First-principles data

Within PBE, 10H-ZnS is found to have a lattice constant a of 3.850 Å, a length of lattice vector c of 31.46 Å, a calculated density of 4.006 g cm⁻³, a mean NN distance of 2.358 Å, a minimum first-shell distance around Zn of 2.357 Å and a maximum first-shell bond length around zinc of 2.362 Å. Experimentally, it has a = 3.824, c = 31.2 Å (wurtzite 10H). Experimentally, ZnS (α (hexagonal), P63mc) has a density of 4.09 g/cm³ (theoretical density).
Within PBE+U, Cu2MnTlF7 (C2/c) is found to have a lattice constant a of 13.45 Å, a unit cell dimension b of 7.600 Å, a length of lattice vector c of 7.164 Å and a conventional unit-cell parameter β of 117.4 °.
Within r2SCAN, monoclinic In$_{3}$AlSb$_{4}$ (No. 8) (Cm site ordering, fraction of unlike pairs = 42%) is found to have a lattice constant a of 29.92 Å, a unit cell dimension b of 4.576 Å, a length of lattice vector c of 7.902 Å, a calculated density of 5.290 g cm⁻³, a mean NN distance of 2.756 Å and a conventional unit-cell parameter β of 94.97 °.
Within PBE, orthorhombic AuCuSn$_{2}$ (No. 51) is found to have a lattice constant a of 5.446 Å, a unit cell dimension b of 4.223 Å, a length of lattice vector c of 7.546 Å, a calculated density of 9.528 g cm⁻³, a mean NN distance of 2.722 Å and a minimum first-shell distance around Au of 2.723 Å.
orthorhombic TaTiRu$_{2}$Co$_{2}$ (No. 44) ((010) in-plane biaxial strain of -1.5%) was studied in r2SCAN, where its lattice constant a equals 4.697 Å, its unit cell dimension b equals 5.055 Å, its length of lattice vector c equals 6.814 Å, its calculated density equals 11.27 g cm⁻³, its mean NN distance equals 2.505 Å and its minimum first-shell distance around Ru equals 2.411 Å.
Within PBEsol, trigonal LaYS$_{3}$ (No. 156) (uniaxial strain ε = +1% along [11$\bar{2}$0]) is found to have a lattice constant a of 4.480 Å, a length of lattice vector c of 6.858 Å, a calculated density of 4.477 g cm⁻³, a mean NN distance of 2.756 Å, a minimum first-shell distance around Y of 2.665 Å and a maximum first-shell bond length around yttrium of 2.669 Å.
Within PBEsol, tetragonal AgInV$_{2}$O$_{6}$ (No. 123) (P = 8 GPa) is found to have a lattice constant a of 3.715 Å, a length of lattice vector c of 7.456 Å, a calculated density of 6.785 g cm⁻³, a mean NN distance of 2.003 Å, a minimum first-shell distance around V of 1.821 Å and a maximum first-shell bond length around vanadium of 1.907 Å.
Within PBEsol, cubic Rb$_{2}$AgInBr$_{6}$ (No. 225) is found to have a lattice constant a of 10.86 Å, a calculated density of 4.530 g cm⁻³, a mean NN distance of 2.921 Å, a minimum first-shell distance around Br of 2.684 Å and a maximum first-shell bond length around bromine of 2.745 Å.